alpha-quartz SiO2 (P3221), Mg on Si's site next to interstitial Li, in its lowest form at each charge
functional: hybrid DFT (HSE06)
remark: the spin is unsure; the supercell may bias an open shell's anisotropy; not checked against measurements
rate of change of the formation energy with equibiaxial tensile strain in (001), charge +1, Fermi level at the top of the valence band: -90 meV/%
strain sensitivity of the defect formation energy under [100] uniaxial tensile stress, signed minimum over orientations (q = +1, Fermi level at VBM): -66 meV/%
upper limit over orientations of the formation energy vs. tensile strain slope, uniaxial stress along [100], charge +1, Fermi energy at the valence band edge: 1 meV/%

monoclinic ZrO<sub>2</sub> (No. 14), Nb<sub>Zr</sub>-N<sub>O</sub> pair, in its lowest form at each charge
functional: DFT (r2SCAN)
remark: the pair may not be bound; the supercell may bias an open shell's anisotropy; not checked against measurements
rate of change of the formation energy with equibiaxial tensile strain in (001), charge -2, Fermi level at the top of the valence band: -101 meV/%
strain sensitivity of the charged-state formation energy at the VBM, q = -2, uniaxial tensile stress along [100], signed per unit tensile strain: -111 meV/%

α-Al<sub>2</sub>O<sub>3</sub> (No. 167), Zr<sub>Al</sub>-Cl<sub>O</sub> pair, in its lowest form at each charge
functional: DFT (r2SCAN)
remark: the supercell may bias an open shell's anisotropy; not checked against measurements
rate of change of the formation energy with equibiaxial tensile strain in (001), charge +1, Fermi level at the top of the valence band: -555 meV/%
strain sensitivity of the defect formation energy under [100] uniaxial tensile stress, signed minimum over orientations (q = +1, Fermi level at VBM): -222 meV/%
upper limit over orientations of the formation energy vs. tensile strain slope, uniaxial stress along [100], charge +1, Fermi energy at the valence band edge: -177 meV/%

rutile SnO<sub>2</sub>, Cr<sub>Sn</sub> center, in its lowest form at each charge
functional: DD-r2SCAN
remark: the supercell may bias an open shell's anisotropy; not checked against measurements
rate of change of the formation energy with equibiaxial tensile strain in (001), charge -1, Fermi level at the top of the valence band: 40 meV/%
strain sensitivity of the charged-state formation energy at the VBM, q = -1, uniaxial tensile stress along [100], signed per unit tensile strain: 8 meV/%

cubic Y<sub>2</sub>O<sub>3</sub> (No. 206), V<sub>O</sub>-Ca<sub>Y</sub> pair, in its lowest form at each charge
functional: DD-r2SCAN
remark: the supercell may bias an open shell's anisotropy; not checked against measurements
minimum dE_f/dε over defect orientations for biaxial tensile strain in the (001) plane, charge state 0: -26 meV/%
maximum dE_f/dε over defect orientations for biaxial tensile strain in the (001) plane, charge state 0: -22 meV/%
strain derivative of the defect formation energy for uniaxial stress along [110] (tensile strain positive), charge state 0, minimum over defect orientations: -13 meV/%
maximum ∂E<sub>form</sub>/∂ε over orientations, uniaxial tension along [110] with lateral relaxation, charge state 0: -5 meV/%

HfZrO<sub>4</sub> (No. 7), H<sub>i</sub>-Y<sub>Hf</sub> pair, an ordered alloy, in its lowest form at each charge
functional: DFT (r2SCAN)
remark: the supercell may bias an open shell's anisotropy; not checked against measurements
rate of change of the formation energy with equibiaxial tensile strain in (001), charge +1, Fermi level at the top of the valence band: -146 meV/%
strain sensitivity of the charged-state formation energy at the VBM, q = +1, uniaxial tensile stress along [100], signed per unit tensile strain: -30 meV/%

CaF<sub>2</sub> (No. 225), F<sub>i</sub>-Na<sub>Ca</sub> pair, in its lowest form at each charge
functional: DD-r2SCAN
remark: the supercell may bias an open shell's anisotropy; not checked against measurements
(dE_f/dε_∥)_min over orientations, (001) biaxial strain, tension positive, q = +1, E<sub>F</sub> = E<sub>VBM</sub>: -145 meV/%
max. slope of formation energy vs. (001) biaxial tensile strain across orientational variants of the defect, q = +1, E<sub>F</sub> = VBM: -119 meV/%
strain sensitivity of the defect formation energy under [110] uniaxial tensile stress, signed minimum over orientations (q = +1, Fermi level at VBM): -45 meV/%
upper limit over orientations of the formation energy vs. tensile strain slope, uniaxial stress along [110], charge +1, Fermi energy at the valence band edge: -20 meV/%

monoclinic HfO<sub>2</sub>, Cu<sub>i</sub>-Sn<sub>Hf</sub> pair, in its lowest form at each charge
functional: hybrid DFT (HSE06)
remark: the supercell may bias an open shell's anisotropy; not checked against measurements
rate of change of the formation energy with equibiaxial tensile strain in (001), charge +2, Fermi level at the top of the valence band: -93 meV/%
strain sensitivity of the charged-state formation energy at the VBM, q = +2, uniaxial tensile stress along [100], signed per unit tensile strain: -28 meV/%

beta-Ga<sub>2</sub>O<sub>3</sub> (No. 12), Li<sub>i</sub>-Zn<sub>Ga</sub> pair, in its lowest form at each charge
functional: DFT (r2SCAN)
remark: the supercell may bias an open shell's anisotropy; not checked against measurements
rate of change of the formation energy with equibiaxial tensile strain in (001), charge +2, Fermi level at the top of the valence band: -220 meV/%
strain sensitivity of the charged-state formation energy at the VBM, q = +2, uniaxial tensile stress along [100], signed per unit tensile strain: -135 meV/%

Si2N2O (Cmc21), B on Si's site next to N on O's site, in its lowest form at each charge
functional: DFT (r2SCAN)
remark: the supercell may bias an open shell's anisotropy; not checked against measurements
rate of change of the formation energy with equibiaxial tensile strain in (001), charge -1, Fermi level at the top of the valence band: 26 meV/%
strain sensitivity of the charged-state formation energy at the VBM, q = -1, uniaxial tensile stress along [100], signed per unit tensile strain: -6 meV/%

HfSiO4 (I41/amd), Si on Hf's site next to Ti on Hf's site, in its lowest form at each charge
functional: DFT (r2SCAN)
remark: the supercell may bias an open shell's anisotropy; not checked against measurements
rate of change of the formation energy with equibiaxial tensile strain in (001), charge -1, Fermi level at the top of the valence band: 368 meV/%
strain sensitivity of the defect formation energy under [100] uniaxial tensile stress, signed minimum over orientations (q = -1, Fermi level at VBM): 117 meV/%
upper limit over orientations of the formation energy vs. tensile strain slope, uniaxial stress along [100], charge -1, Fermi energy at the valence band edge: 232 meV/%

rutile GeO2 (P42/mnm), Sb on Ge's site next to a vacancy of Ge, in its lowest form at each charge
functional: hybrid DFT (HSE06)
remark: the supercell may bias an open shell's anisotropy; not checked against measurements
rate of change of the formation energy with equibiaxial tensile strain in (001), charge -2, Fermi level at the top of the valence band: -331 meV/%
strain sensitivity of the defect formation energy under [100] uniaxial tensile stress, signed minimum over orientations (q = -2, Fermi level at VBM): -102 meV/%
upper limit over orientations of the formation energy vs. tensile strain slope, uniaxial stress along [100], charge -2, Fermi energy at the valence band edge: -80 meV/%